Simulation summary

Crystal & Method & Remark & 0 K thermochemical limit for the reaction [eV] \\
\hline
the gas-phase dissociative electron attachment e⁻ + Nb(O)H2 → Nb(O)H + H⁻ & ωB97M-V//ωB97X-D3(BJ) & not checked against measurements & 2.15 \\
gas-phase dissociative electron attachment e⁻ + ZrEt → Zr + C2H5⁻ & CCSD(T)//ωB97X-D3(BJ) & not checked against measurements; a ground state's spin is unsure; an atom's spin-orbit lowering may be too small & 2.61 \\